Calculated properties

With r²SCAN, we obtain for BeSe (space group F-43m) (in shear on (111) along [-1-12], other stresses relaxed) (remark: not checked against measurements) an engineering shear strain at the peak stress of 29.8 %.
With RPBE, we obtain for WC (space group P-6m2) (WC-type structure, in shear on (11-22) along [11-2-3], other stresses relaxed) (remark: not checked against measurements) an engineering shear strain at the peak stress of 28 %.
With r²SCAN, we obtain for InSb (space group F-43m) (in shear on (111) along [-1-12], other stresses relaxed) (remark: not checked against measurements) an engineering shear strain at the peak stress of 28 %.
Calculations on V2AlC (space group P63/mmc) (MAX-phase structure, in shear on (0001) along [2-1-10], other stresses relaxed) with RPBE (remark: not checked against measurements) yield an engineering shear strain at the peak stress of 14 %.
With RPBE, we obtain for CoAl (space group Pm-3m) (in shear on (112) along [-1-11], other stresses relaxed) (remark: not checked against measurements) an engineering shear strain at the peak stress of 35 %.
Calculations on ZrO2 (space group P21/c) (baddeleyite structure, axes a < b < c, β = 99°, in shear on (110) along [00-1], other stresses relaxed) with RPBE (remark: not checked against measurements) yield an engineering shear strain at the peak stress of 7.0 %.
Calculations on IrO2 (space group P42/mnm) (rutile-type structure, in shear on (110) along [001], other stresses relaxed) with RPBE (remark: not checked against measurements; in r2SCAN an instability sets in before the peak) yield an engineering shear strain at the peak stress of 30.3 %.
Calculations on BAs (space group F-43m) (in shear on (110) along [001], other stresses relaxed) with GGA-PBEsol (remark: not checked against measurements) yield an engineering shear strain at the peak stress of 24.5 %.